{"formula": "As2SSe2", "sg": "C2/m", "case": "I substituting for Se (3-fold site), 1 in 12", "xc": "r2SCAN+D3(BJ)", "unit cell dimension a [Å]": 14.07, "unit cell dimension b [Å]": 3.659, "unit-cell edge length c [Å]": 9.679, "average nearest-neighbor distance at the 3-coordinate dopant site [Å]": 3.145, "change in average atomic volume [%]": 4.824}
{"formula": "scheelite-type scandium orthovanadate", "case": "(001) surface plane, film thickness 5.3 Å", "xc": "PBEsol", "surface energy [J/m^2]": 0.58}
{"formula": "ordered Cd0.6Zn0.4S0.2Se0.8", "sg": "R3m, #160", "case": "(11-20) surface plane, film thickness 8.3 Å", "xc": "Stillinger-Weber (force field)", "surface energy [J/m^2]": 0.84}
{"formula": "Mg6RhPt", "sg": "C2/m", "case": "neutral Mg-on-Rh antisite, 32-atom cell", "xc": "r2SCAN", "DOS near E_F (about ±0.4 eV) [states/eV per atom]": 0.332}